Computed values

hexagonal boron nitride, nitrogen-on-boron antisite defect adjacent to an interstitial hydrogen atom, at the measured lattice, charge -2, spin 1/2, about C1 symmetry, nucleus: B with 4 N at 1.48 to 1.51 Å, 1.5 Å from the atom with the most spin / r²SCAN on HSE06 geometries (remark: in a test radical the isotropic part was over 25% off the all-electron value) / ¹¹B isotropic HFCC: -14.6 MHz / b(¹¹B) (A∥ = a + 2b): 2.25 MHz
C [Fd-3m], B on C's site next to Be on C's site, charge 0, spin 1/2, about Cs symmetry, nucleus: B with 3 C at 1.53 to 1.54 Å and 1 Be at 2.03 Å, part of the defect, 2.82 Å from the atom with the most spin / DD-PBE0 on HSE06 geometries (remark: probably depends on the cell's size) / ¹¹B isotropic HFCC: -2.86 MHz / b(¹¹B) (A∥ = a + 2b): 1.44 MHz / ¹¹B quadrupolar coupling constant CQ: 4.97 MHz / Voronoi atomic spin population ρ: 0.000 electrons
magnesium oxide (MgO), boron-for-magnesium substitution adjacent to a fluorine-for-oxygen substitution, charge +1, spin 1/2, about Cs symmetry, nucleus: B with 3 O at 1.51 to 1.53 Å and 3 Mg at 2.53 to 2.54 Å, part of the defect and with the most spin / PBEsol on HSE06 geometries / ¹¹B isotropic HFCC: 519 MHz / b(¹¹B) (A∥ = a + 2b): 30.6 MHz / ¹¹B quadrupolar coupling constant CQ: -0.73 MHz / Voronoi atomic spin population ρ: 0.550 electrons